First-principles data

- orthorhombic Fe3Al2 [No. 43]: r²SCAN mean atomic volume 12.6 Å³ per atom